Simulation summary

Vacancy-assisted vanadium migration in Ti₃SiC₂ (titanium silicon carbide) (P6₃/mmc, No. 194) (on the Si sublattice, in a pair with one Si vacancy) was studied in optB86b-vdW on r²SCAN geometries, where its magnetic moment of V at the transition state equals 0.67 μB.